Calculated properties

Crystal; Space group; System; Method; Remark; Pair association energy (negative favors association) [eV]
Ti11PbAu4; Immm; close pair; PET-OMat-S (machine-learned potential); -; 0.453
La3Rh18Ga2Si10; C2; close pair; rev-vdW-DF2; doubtful: it includes the strain energy of another functional's geometry; 0.018
Ti₆Zn₅CoN₂; Cm; close pair; vdW-DF3-opt2; doubtful: it includes the strain energy of another functional's geometry; -0.253
Ti₂V₁₃W₁₂; I4/mmm; close pair; HSE; doubtful: it includes the strain energy of another functional's geometry; -0.064
Au₈CdCu₅Zn₂; P1̄; middle pair; SOGGA11; doubtful: it includes the strain energy of another functional's geometry; -0.115
Ir₄ZnSn₇; Immm; close pair; optB88-vdW; doubtful: it includes the strain energy of another functional's geometry; 0.226
Ba₄Mg₂AsO₅; P1; middle pair; r2SCAN+D4; doubtful: it includes the strain energy of another functional's geometry; -2.345
HfMo₁₁Ge₄; C2; middle pair; PET-OMAD-S (machine-learned potential); -; 0.081
PdPt₉Al₆; Cm; close pair; MACE-MPA-0 (machine-learned potential); -; 0.003
Ga7HgP4As4; P1; close pair; LDA; doubtful: it includes the strain energy of another functional's geometry; -0.142
CaSb7Te6; Cm; middle pair; PET-MAD-S 1.6 (machine-learned potential); -; 1.827
Mg₅PbGe₆O₁₈; C2/c; far pair; LDA; doubtful: it includes the strain energy of another functional's geometry; -0.147
Hf₁₀MoGe₅; C2/m; close pair; GGA-PBEsol; doubtful; -0.516
SrNi₁₀Au₂B₆; P1; far pair; r2SCAN+SOC; doubtful: it includes the strain energy of another functional's geometry; 0.008
Mn₂ZnGa₉; P1; middle pair; r²SCAN; doubtful; 0.022
La₈SiSb₅Bi₂; Ibam; close pair; vdW-DF-cx; doubtful: it includes the strain energy of another functional's geometry; -0.015
Y₂NiPd₇P₄; C2/m; far pair; HSE; doubtful: it includes the strain energy of another functional's geometry; -0.084
Ag₉PdCu₆; R3m; middle pair; EAM (force field); -; -0.032
Nb₂Si₂₅C₂₇; R3m; far pair; r²SCAN; -; -0.150
Al₁₂GeP₇As₂Sb₂; P1; middle pair; SevenNet-0 (machine-learned potential); -; -0.101
YMgZn₁₁; P1; far pair; MACE-MPA-0 (machine-learned potential); -; -0.024
Cd₅RuTe₆; P1; close pair; HSE12s; doubtful: it includes the strain energy of another functional's geometry; -0.262
Bi₆S₁₁I; P1; middle pair; PBEsol+D3(BJ); doubtful: it includes the strain energy of another functional's geometry; -0.829
K2Cu4Nb2TeSe7; P1; middle pair; r²SCAN; -; -0.035